First-principles data

## interstitial O in amorphous In-Ga oxide (In:Ga = 2:1), mean over 7 sites with 3 In + 1 Ga around the defect's anion
HSE06 results
remark: a learned potential made the glass; not checked against measurements; it may sooner change its charge at some sites; a lower hop is often missed
lowest single-hop barrier (charge -2, the spare oxide ion moves on): 0.78 eV

## ligand redistribution SiH(CH₃)₃(g) + SiH₄(g) → SiH₂(CH₃)₂(g) + SiH₃CH₃(g)
ωB97X-D3(BJ) results
ΔSr(T = 298 K, P = 1 bar): 16.8 J/(mol K)
ΔZPVE from reactants to products: 2.9 kJ/mol

## rhombohedral ZnInGaO₄ (R3m), hafnium incorporated on the gallium sublattice, ordered model, charge +1
HSE06 (partly with r²SCAN force constants) + T-matrix results
remark: not checked against measurements; the defect's scattering is probably a little low; a charged defect's resonance can depend on the cell's size; the real, disordered material conducts heat much less well
lowest resonance frequency in phonon scattering from the phase shifts, including broad resonances: 3.1 THz

## Si₀.₅Ge₀.₅(100)-(2×1):H (one H per dimer atom), etch step (*Ge)2(*SiH)Ge• + CF3I(g) → (*Ge)2(*SiH)GeI + CF3(g) (the dangling bond taking I from CF3I), 1.22 nm² cell
RPBE//r²SCAN+rVV10 results
remark: r2SCAN+rVV10 missed its lab check on barriers; no saddle was found; one random arrangement of the alloy; semilocal DFT tends to lower or remove radicals' barriers; the barrier from the intact adsorbed state is unknown
effective activation energy Ea,eff (largest rise from any state to any subsequent state, desorption included): 0.00 eV

## cleavage of the Si–O bond by HF in water for the Si(OSiH₃)₂(OH)-OH cluster model of SiO₂, 3 further explicit waters, etchant at 1 mol/L, associative path
r²SCAN-D4/SMD//B3LYP-D4 results
remark: this method missed its lab check
G(TS2, 3 H transfers) − G(separated reactants) at 25 °C: 38.2 kJ/mol
G_rel of the 3rd intermediate (adduct, T = 25 °C, zero at isolated reactants): 20.7 kJ/mol

## bare Ta(110), ordered monolayer of the alcohol C8H18O (R-OH → RO* + ½ H2, R = octyl), 4.35 molecules per nm², 1 per cell
rev-vdW-DF2 results
remark: this kind of calculation missed its lab check; such changes were mostly too negative
work function change upon coating: -2.29 eV

## N dangling bond (backed by two Si) near the interface of Si₃N₄ on the polar faces of Al₀.₂₅Ga₀.₇₅N, 2.4 Å into the amorphous Si3N4 from interface 2, the N face, (000-1), of Al0.25Ga0.75N against Si3N4, total charge 0, reaction: N-H + H′2 → N-H′ + HH′
HISS results
remark: one path at one site in one model; an end point may not be fully relaxed; more than one step, with one saddle converged; not checked against measurements
relative energy of the transition structure (zero: neutral passivated defect alone + gaseous H₂): 1.57 eV

## H/Ru(0001) (1 ML, fcc hollow), N atom (in a molecule with no bond to the surface; bonded to 2 C and Si) of intact adsorbed SiMe3(NMe2), coverage 0.99 per nm²
r²SCAN ΔSCF on r²SCAN+rVV10 geometries results
remark: its lab check passed, but had no case like this; the hole is probably overscreened in this small cell
N 1s BE (vs. EF, one-point calibration to experiment): 397.84 eV

## reaction of HF₂⁻ with Ge(OGeH₃)₃-GeH₃ in water breaking the Ge-Ge bond (cluster model of Ge under native GeOx), 3 further explicit waters, etchant at 1 mol/L, associative path
ωB97M-V/SMD//B3LYP-D4 results
remark: this method missed its lab check; rough, as its top isn't a saddle; ωB97M-V's barriers for Ge and SiGe are far above those from measured etch rates
free energy of activation ΔG_act (25 °C, max. rise from reactants or any prior minimum): 138.9 kJ/mol
log10(k_Eyring/s⁻¹) per bond at 25 °C with 1 mol/L etchant: -11.5
decimal logarithm of the second-order Eyring rate coefficient per bond in dm³ mol⁻¹ s⁻¹ at 25 °C and infinite dilution: -11.5

## hexagonal GaN, interstitial nickel atom, charge +2, 2 unpaired electrons
PBEsol (partly with r²SCAN force constants) + T-matrix results
remark: not checked against measurements; the defect's scattering is probably a little low; a charged defect's resonance can depend on the cell's size; leaves out scattering by the defect's spin or reorientation
lowest resonance frequency in phonon scattering from the phase shifts, including broad resonances: 2.8 THz

## 4H-SiC (P6₃mc), defect pair of a carbon-site vacancy and chlorine incorporated on the carbon sublattice, 4H polytype, charge +3, on the C site with 4 Si at 1.89 Å and the C site with 4 Si at 1.88 to 1.90 Å, atom: Cl with 4 Si at 2.24 to 2.61 Å, part of the defect
r2SCAN results
remark: the vacancy's electrons may be shared out unevenly
ground-state Bader charge of Cl: -0.91 e

## cubic Fe (Im-3m), in tension along [110], other stresses relaxed
PBEsol results
ε_trans along [001] at ε_axial = +1%: -0.5 %
ε_trans along [001] at ε_axial = +2.5%: -1.1 %
ε_trans along [001] at ε_axial = +5%: -1.9 %
ε_trans along [001] at ε_axial = +7.5%: -2.6 %
ε_trans along [001] at ε_axial = +10%: -3.4 %
ε_trans along [001] at ε_axial = +12.5%: -4.1 %

## Al substituting for Cu at the Σ5 (310)[001] symmetric tilt grain boundary in θ-CuAl2, 1.1 solute atoms per nm²
r2SCAN results
remark: not checked against measurements; may include another fault beside the boundary; the solute's site lies off the boundary plane
minimum E_seg with respect to an equivalent bulk CuAl₂ site (negative if bound): -0.03 eV

## InGaZnO4 (R3m) with Sc on 6.25% of the Ga sites (7.7×10²⁰ cm⁻³), crystal with Ga and Zn in separate layers, periodic array of neutral dopants, at the undoped r2SCAN lattice, no spin-orbit coupling
LAK on r²SCAN geometries results
remark: not checked against measurements
rms electron–defect scattering matrix element of the dopant multiplied by supercell volume Ω, for q = 0.60 Å⁻¹ at 1.09 eV from the conduction band edge: 54 eV Å³

## the transition state of the gas-phase ligand exchange SiH(N(CH3)2)3 + Al(CH3)3 → SiH(CH3)(N(CH3)2)2 + Al(N(CH3)2)(CH3)2, singlet path
ωB97X-D3(BJ) results
magnitude of the imaginary wavenumber: 104 cm^-1
net Hirshfeld charge on the first reactant moiety: -0.09 e

## clean Si(001)-(2×1) under −1.5% biaxial strain, neutral Pb atom on Si's site, 2.29 nm² cell
r²SCAN+rVV10 results
remark: this method missed its lab check
ΔE(9→top), negative when favorable: -1.86 eV
segregation energy to the 2nd atomic layer from the 9th (negative = energetically favored): -0.55 eV
E_seg, 9th → 3rd layer, between dimer rows (negative if favorable): -0.41 eV
segregation energy from the ninth to the third atomic layer (under a dimer row), negative if favourable: -0.29 eV
energy change on moving the atom from the ninth to the fourth layer, between dimer rows: -0.33 eV
fourth-layer segregation energy under a dimer row, referenced to the ninth layer, negative if favourable: 0.06 eV

## RhAl (Pm-3m), Br trapped at a vacancy of Rh, Br next to 8 Al and 6 Rh, including the vacancy's formation, Br taken from HBr with release of H2, removed Rh referred to the pure element
RPBE on rescaled r²SCAN geometries results
remark: not checked against measurements
solution energy without ZPE correction: 6.25 eV
solution energy including r2SCAN zero-point energy: 6.25 eV

## dissociation of adsorbed SiH₄ into adsorbed SiH₃ and H on the F-covered, Si-terminated Mo₃Si(110) surface (17.7 F nm⁻²), 1.35 nm² cell
harmonic transition-state theory on RPBE//rev-vdW-DF2 results
remark: the surface itself rearranges; the layer rearranges into a higher form than its reference, and a lower one may exist; the barrier may be too high, as the path starts above the reactants' lowest state
log₁₀(k_−1/s⁻¹), reverse step, per site with θ = 1 for each reacting adsorbate, T = 300 °C: 5.8

## hydroxylated (101) surface of α-cristobalite SiO₂, 4.9 OH nm⁻², all single silanols, reaction O-SiHCl2* + OH → O-SiHCl(OH)* + Cl (ligand's substitution by a radical; following O-H* + SiHCl3 → O-SiHCl2* + HCl; the grafted Si is bonded to one O of the surface), 1.63 nm² cell
ωB97M-V//r²SCAN+rVV10 results
remark: not checked against measurements
reaction energy from separated reactants to separated products: -1.15 eV
product-complex energy relative to the separated reactants (products adsorbed, not yet desorbed): -1.05 eV
desorption energy E_des (gaseous product): -0.10 eV

## H-covered Ge(110) with one adatom bound to each topmost Ge, etch step F2(g) → F (on a further Ge) + F (on a further H), with the surface's Ge-Ge and Ge-H parted, which frees HF, with the surface's Ge-Ge formed (the first reaction of F2 near the Ge-Ge back bond of (*Ge)(*GeH)GeF2; once the site has reacted with 1 HF), 1.36 nm² cell
r²SCAN+rVV10 results
remark: not checked against measurements
initial-state adsorption energy Ead (negative for binding): -0.14 eV
ΔE (separated reactants → product): -5.52 eV

## HfZrO₄ (Pc), defect pair of titanium incorporated on the hafnium sublattice and aluminum incorporated on the zirconium sublattice, an ordered alloy, in its lowest form at each charge
HSE06 results
remark: its two charges lie on unlike sites or axes; not checked against measurements
(2-/-) level relative to the valence band maximum: 3.98 eV
∂(ε(-1/-2) − E_VBM)/∂P: 24 meV/GPa
rate of change with pressure of EC − ET for the (-1/-2) level: -13 meV/GPa

## amorphous indium gallium zinc oxide with an atomic ratio of In:Ga:Zn = 2:1:3, Ga atom (bonded to 4 O; 3.68 Å from the defect) at interstitial H (charge +1; as a hydroxyl; nearest metals In at 2.5 Å, In at 2.7 Å, In at 2.8 Å, Zn at 2.9 Å and Zn at 3.1 Å)
r2SCAN results
remark: such values missed their lab check; a learned potential made the glass; the sign means little, as η is near 1
⁷¹Ga C_Q: 11.6 MHz
asymmetry ηQ of the quadrupole coupling tensor: 1

## wurtzite AlN (P63mc), K on Al's site
HSE06 results
K–N nearest-neighbour bond length for charge 0: 2.30 Å
distance of the K atom from the lattice site, charge 0: 0.16 Å

## amorphous Ga-Zn-O with Ga:Zn = 1:1, O atom (bonded to 1 Ga and 3 Zn; 3.17 Å from the defect) at an O vacancy (charge +2; the missing O was bonded to 2 Ga and 1 Zn; nearest metals Zn at 1.5 Å, Ga at 2.1 Å, Ga at 2.9 Å, Zn at 3.1 Å and Ga at 3.3 Å)
r2SCAN results
remark: not checked against measurements; a learned potential made the glass; includes a lasting rearrangement of the glass; without the cell's charged background, about 0.2 eV higher per unit of positive charge; with the core hole its sign may differ
O 1s binding energy shift in the initial-state approximation, relative to the O mean in the pristine film: -0.13 eV
initial-state ΔBE(O 1s) vs. the same atom without the defect: -0.01 eV